r2SCAN gives a (010)-oriented surface of Ba$_3$Zn$_3$Ga$_2$ (No. 63) a surface energy per unit area of 0.33 J/m².
r2SCAN predicts that a (100)-oriented surface of nickel orthosilicate spinel (remark: may be polar) has a surface energy per unit area of 2.17 J/m².
r2SCAN gives a (001)-oriented surface of K$_2$PbIn$_2$O$_6$ (No. 12) a surface energy per unit area of 0.47 J/m².
r2SCAN gives the (001) surface of BaLa3MgAlO8 (Amm2) a surface energy per unit area of 1.15 J/m².
r2SCAN predicts that a (103)-oriented surface of HoRh$_2$Ge$_2$ (No. 139) has a surface energy per unit area of 1.32 J/m².
r²SCAN+rVV10 gives a (110)-oriented surface of Cd$_3$BeS$_4$ (No. 121) a surface energy per unit area of 0.63 J/m².
r2SCAN gives a (102)-oriented surface of ScRh$_2$Sn$_2$ (No. 129) (remark: perhaps lowered by a distortion) a surface energy per unit area of 0.68 J/m².
r2SCAN gives a (110)-oriented surface of half-Heusler TiIrSn a surface energy per unit area of 1.60 J/m².
r²SCAN+rVV10 gives a (152)-oriented surface of InAl$_4$Sb$_5$ (No. 44) a surface energy per unit area of 0.71 J/m².
r²SCAN+rVV10 gives a (103)-oriented surface of Ge$_2$SiSe$_6$ (No. 122) a surface energy per unit area of 0.57 J/m².
r2SCAN gives the (011) surface of AgCuZnSiTe4 (Pc) a surface energy per unit area of 0.24 J/m².
r2SCAN predicts that a (100)-oriented surface of MnPt$_3$B (No. 221) (remark: perhaps lowered by a distortion) has a surface energy per unit area of 0.79 J/m².
r2SCAN predicts that a (230)-oriented surface of MgCd$_3$S$_4$ (No. 31) has a surface energy per unit area of 0.49 J/m².
r2SCAN predicts that the (011) surface of Ti6NbRh5 (Immm) has a surface energy per unit area of 2.26 J/m².
r2SCAN predicts that a (331)-oriented surface of Cu$_7$Ag (No. 225) has a surface energy per unit area of 1.56 J/m².
r²SCAN+rVV10 gives a (100)-oriented surface of rock salt cesium iodide a surface energy per unit area of 0.13 J/m².
r2SCAN gives the (10-10) surface of Sr24Hf5SnO36 (P-3) a surface energy per unit area of 1.05 J/m².
r²SCAN+rVV10 predicts that the (310) surface of In4As3P (P-43m) has a surface energy per unit area of 0.87 J/m².
r²SCAN+rVV10 gives a (21-30)-oriented surface of Nb$_3$Te$_4$ (No. 176) a surface energy per unit area of 0.78 J/m².
r2SCAN gives a (100)-oriented surface of Ba$_2$In (No. 62) a surface energy per unit area of 0.40 J/m².
r2SCAN gives a (111)-oriented surface of C1b MnAuSn a surface energy per unit area of 1.00 J/m².
r²SCAN+rVV10 predicts that a (10-10)-oriented surface of Gd$_3$Pt$_5$ (No. 189) has a surface energy per unit area of 1.75 J/m².
r2SCAN gives a (114)-oriented surface of Lu$_3$Si$_4$ (No. 71) a surface energy per unit area of 1.19 J/m².
r2SCAN predicts that the (11-26) surface of MnZrO3 (R3c) has a surface energy per unit area of 1.46 J/m².
r2SCAN gives a (100)-oriented surface of CsCl-type HfOs a surface energy per unit area of 3.02 J/m².
r2SCAN gives the (21-30) surface of CaCu5-type SrCu5 (P6/mmm) a surface energy per unit area of 1.13 J/m².
r2SCAN gives a (001)-oriented surface of CrNi$_6$Cu (No. 123) a surface energy per unit area of 2.33 J/m².
r2SCAN predicts that a (101)-oriented surface of Ac$_2$SnTe (No. 141) has a surface energy per unit area of 0.64 J/m².
r2SCAN gives the (211) surface of Heusler Au2ZrIn (Fm-3m) a surface energy per unit area of 1.19 J/m².
r²SCAN+rVV10 predicts that a (100)-oriented surface of perovskite-type CeRh$_3$B has a surface energy per unit area of 2.16 J/m².
r²SCAN+rVV10 gives a (332)-oriented surface of CsPb$_2$I$_5$ (No. 140) a surface energy per unit area of 0.27 J/m².
r2SCAN predicts that a (231)-oriented surface of MnRh$_4$ (No. 87) has a surface energy per unit area of 2.31 J/m².